Formula  Space group  System  Theory  Remark  Result  experiment
Fe₂Mn  No. 164  -  LDA  -  formation energy from the elements 0.1 eV per atom  -
Sc₄C₃  No. 220  -  r2SCAN  -  calculated VBM–CBM gap 0.6 eV  -
Bi4Ge3O12  I4/mmm  +4.5% uniaxial strain along [110]  rev-vdW-DF2  -  calculated direct band gap 1.535 eV  unstrained Bi4Ge3O12 (eulytite, I-43d): band gap = 4.1 eV (298 K, approximate)
Sb₄SeSTe₄  No. 6  -  HSE06+D3  -  unit-cell parameter a 7.204 Å; lattice parameter b 4.153 Å; lattice constant c 10.39 Å; density 6.048 g/cm^3; avg. NN distance rNN 2.804 Å; angle between the a and c axes of the conventional cell 101.7 deg  -
D022 NbPd₃  -  -2.4% biaxial strain parallel to (001)  r2SCAN  doubtful: the average over energy may be far from the value at the Fermi level itself, and can even change the other way  N(E) within ~0.2 eV of EF 0.455 states/eV per atom  -
CdLa2MnO6  R3  R3 order with 57% unlike pairs  MACE-MPA-0 (machine-learned potential)  -  K0 129 GPa  -
LaAu3O4  Pm-3n  -  r2SCAN  -  N(E) within ~0.4 eV of EF 0.298 states/eV per atom  -
MgSnSSe  No. 186  -  DD-RSH-CAM  -  calculated direct band gap 2.526 eV; median photon energy of the optical transitions 5.266 eV  -
RaCrS₂  No. 129  without spin polarization  HSE06  -  calculated VBM–CBM gap 0.0 eV  -
Pt₅LiAg₂  No. 139  -3% biaxial strain parallel to (001)  PBEsol  -  V/N 15 Å³/atom  -
PtCuAl6  P4/mmm  at 3 GPa  EAM (force field)  -  V/N 15 Å³/atom  -
RhCo₃Ag₃Cu  No. 115  -  r2SCAN  doubtful: it relaxed to a cell whose proportions differ from the given one's by over 8%  reflectance at 589 nm 64.00 %; RI at 589 nm 2.121; k at 589 nm 3.719; RI at 193 nm 1.300; k at 193 nm 1.509  -
TiNbAlC  No. 187  -  PBEsol  -  V/N 14 Å³/atom  -
PbHg₅S₂Te₄  No. 156  -  PET-OMat-S (machine-learned potential)  -  formation energy from the elements -0.1 eV per atom  -
ordered Sn₀.₇₅Ge₀.₂₅O₂  No. 47  +0.5% biaxial strain parallel to (010)  mBJ  -  directionally averaged hole effective mass (harmonic mean) 2.091 m_e  -
SrBiFeNbO6  R3  -0.75% biaxial strain in the (0001) plane  rSCAN  -  net magnetization 0.4 μB/atom  -
Zr₆IrSb₂  No. 189  -  r2SCAN  -  V/N 22 Å³/atom  -
Au₉AlSn₂  No. 123  -  r2SCAN  -  calculated VBM–CBM gap 0.0 eV  -
AlN  Fm-3m  -  WC  -  calculated VBM–CBM gap 4.7 eV  AlN (2H, P63mc): band gap = 6.2 eV (300 K)
Ga₂Te₂ClBr  No. 1  Cm ordered phase  HSE06+D3(BJ)  -  calculated VBM–CBM gap 1.9 eV  -
CoPd₄In₃  No. 10  +0.8% biaxial strain parallel to (001)  PET-OMat-S (machine-learned potential)  -  V/N 17 Å³/atom  -
PtCu3  P4/nmm  -  PET-MAD-S 1.6 (machine-learned potential)  -  V/N 13 Å³/atom  -
Ba2SrAlO  P4/mmm  -  MACE-MPA-0 (machine-learned potential)  -  lowest optical phonon frequency at Γ (imaginary shown as negative) 50.48 1/cm  -
TaCoPd₆  No. 187  -  PET-OMat-S (machine-learned potential)  without LO-TO splitting  maximum zone-center phonon frequency (no LO-TO splitting) 229 1/cm  -